First-principles data

[optB88-vdW+U+SOC] CaMnF6 in R-3, +1.5% biaxial strain in the (0001) plane: theoretical band-gap energy = 3.6 eV
[OFR2] CNSiZr in #160, on the lattice of AlZrCN: density of states N(E) averaged over approximately EF ± 0.2 eV = 0.358 states/eV per atom, Fermi velocity averaged over the Fermi surface = 4.790 10⁵ m/s
[DFT-PBEsol] ScZrNi2 in Amm2: bulk modulus B0 = 127 GPa
[rigid-ion Morse (force field)] ordered Sr₀.₅Ca₀.₅O in #166: mean atomic volume = 15 Å³/atom